Crystal, Space group, Theory, Remark, Result
Bi3AsS3, P21/m, r2SCAN + SOC, "The undoped crystal's own electrons and holes change the coefficient by 10 μV/K or more up to 10¹⁹ per cm³ at 300 K, up to 10²⁰ at 600 K and up to 10²⁰ at 900 K, and the second set's often at heavier doping and lower temperature too. Those values hang on the gap, and on giving electrons and holes the same relaxation time. r2SCAN usually makes a gap too narrow. HSE06 gives these bands a gap of 0.05 eV", "undoped Seebeck coefficient (best conducting, 900 K) -10 μV/K; undoped Seebeck coefficient (second, 900 K) 31 μV/K"
thorium diarsenide (ThAs₂), Pnma, HSE06 + SOC, -, "undoped Seebeck coefficient (a, 600 K) 7 μV/K"
aluminium monoxycarbide (Al₂CO), R-3m, r2SCAN + SOC, "The undoped crystal's own electrons and holes change the coefficient by 10 μV/K or more up to 10¹⁸ per cm³ at 900 K, and the second set's often at heavier doping and lower temperature too. Those values hang on the gap, and on giving electrons and holes the same relaxation time. r2SCAN usually makes a gap too narrow. HSE06 gives these bands a gap of 1.76 eV", "undoped Seebeck coefficient (a, 600 K) -198 μV/K; undoped Seebeck coefficient (c, 600 K) -1089 μV/K"
InS, R3m, HSE06 + SOC, -, "undoped Seebeck coefficient (c, 900 K) 28 μV/K"
gallium(II) telluride (GaTe), R3m, HSE06 + SOC, -, undoped Seebeck coefficient (600 K) -63 μV/K
FeAs₄, C2/m, HSE06 + SOC, -, "undoped Seebeck coefficient (third, 300 K) -155 μV/K; undoped Seebeck coefficient (third, 600 K) 280 μV/K; undoped Seebeck coefficient (third, 900 K) 230 μV/K"
Lu₂MoO₆, C2/c, r2SCAN + SOC, -, "undoped Seebeck coefficient (best conducting, 900 K) 901 μV/K"
BaSrGe, Pnma, HSE06 + SOC, -, "undoped Seebeck coefficient (b, 300 K) -23 μV/K"
Cd4ZnO5, R3m, HSE06 + SOC, -, "undoped Seebeck coefficient (a, 600 K) -714 μV/K; undoped Seebeck coefficient (a, 900 K) -474 μV/K; undoped Seebeck coefficient (c, 600 K) -878 μV/K; undoped Seebeck coefficient (c, 900 K) -576 μV/K"
Sb₂Se₂S, R-3m, r2SCAN + SOC, "The undoped crystal's own electrons and holes change the coefficient by 10 μV/K or more up to 10¹⁸ per cm³ at 300 K, up to 10¹⁹ at 600 K and up to 10²⁰ at 900 K, and the second set's often at heavier doping and lower temperature too. Those values hang on the gap, and on giving electrons and holes the same relaxation time. r2SCAN usually makes a gap too narrow. HSE06 gives these bands a gap of 0.18 eV", undoped Seebeck coefficient (600 K) 3 μV/K
ZrGeSe₃S, Cmc2₁, HSE06 + SOC, -, undoped Seebeck coefficient (600 K) 97 μV/K
Ba₃Co(CN)₃, P6₃/m, HSE06 + SOC, -, "undoped Seebeck coefficient (a, 600 K) -636 μV/K; undoped Seebeck coefficient (a, 900 K) -431 μV/K; undoped Seebeck coefficient (c, 600 K) 278 μV/K; undoped Seebeck coefficient (c, 900 K) 148 μV/K"